Calculated properties

When NiZnSb [F-43m] is calculated with revPBE, the N(E) within ~0.4 eV of EF is 0.366 states/eV per atom.
We ran DFT (PBEsol) on the (010) surface plane of BaNCSCl [P2₁/m] (11.4-Å-thick slab) and found that its valence band maximum below the vacuum level is 5.6 eV.
We ran r2SCAN meta-GGA on the (112̄0) surface plane of ordered CdS₀.₈Se₀.₂ [R3m] (6.2-Å-thick slab) and found that its surface energy per unit area is 0.5 J m⁻².
We ran PBE0@PBE on the (010) surface of Al2PAs [Cm] (6.0 Å film) and found that its EA is 4.6 eV.
Experimentally, TiO2 (phase not stated) has an ionisation energy of 7.3 eV. When the (010) surface plane of brookite TiO₂ (13.8-Å-thick slab) is calculated with DFT-LDA, the valence band maximum below the vacuum level is 8.1 eV.
When the (112̄0) surface plane of MoSi₃C₄ [P3m1] (6.2-Å-thick slab) is calculated with PET-OMat-S (machine-learned potential), the surface energy per unit area is 2.2 J m⁻².
We ran DFT (PBEsol) on the (010) surface plane of alpha-LiBO₂ (6.6-Å-thick slab) and found that its valence band maximum below the vacuum level is 6.4 eV.
When the (112̄0) surface plane of ordered Zr₀.₅Ti₀.₅N [R3̄m] (4.7-Å-thick slab) is calculated with PET-OMat-S (machine-learned potential), the surface energy per unit area is 2.5 J m⁻².